Computed values

Task: estimate the HISS result for SrPtSn$_{2}$Ge (space group I4mm).
Answer: bulk modulus B$_{0}$ 79 GPa

Q: What does DFT (PBEsol) give for TiTaNb (space group P3m1)?
A: The bulk modulus B$_{0}$ is 167 GPa.

Task: estimate the r2SCAN+rVV10 result for CrMoS4Cl (space group P4/nmm).
Answer: bulk modulus B$_{0}$ 36 GPa

Task: estimate the MACE-MPA-0 (machine-learned potential) result for MnNi$_{2}$InN (space group P4/mmm).
Answer: bulk modulus B$_{0}$ 148 GPa

Q: What does DFT (PBEsol) give for TiFe$_{2}$In (space group P4/mmm)?
A: The bulk modulus B$_{0}$ is 175 GPa.

Q: What does HSEsol give for Ta$_{6}$NiAl (space group Pm$\bar{3}$)?
A: The bulk modulus B$_{0}$ is 209 GPa.

Task: estimate the DFT (PBEsol) result for Co$_{3}$PtGe$_{4}$ (space group C2/m).
Answer: bulk modulus B$_{0}$ 166 GPa

Q: What does r2SCAN+D3(BJ) give for HfTe2 (space group P63mc)?
A: The bulk modulus B$_{0}$ is 26 GPa.

Q: What does MACE-MPA-0 (machine-learned potential) give for NbGe$_{2}$ (space group Pnma)?
A: The bulk modulus B$_{0}$ is 163 GPa.

Task: estimate the PET-MAD-S 1.6 (machine-learned potential) result for In$_{5}$N$_{2}$Sb$_{3}$ (space group Cm).
Answer: bulk modulus B$_{0}$ 63 GPa

Q: What does DFT (PBEsol) give for ordered Cd$_{0.25}$Hg$_{0.75}$S (space group P$\bar{4}$3m) (at the lattice parameters of MgHg$_{3}$S$_{4}$)?
A: The bulk modulus B$_{0}$ is 68 GPa.

Task: estimate the PET-OMat-S (machine-learned potential) result for Ba$_{2}$MgAg$_{3}$Sn$_{4}$ (space group P$\bar{4}$m2).
Answer: bulk modulus B$_{0}$ 46 GPa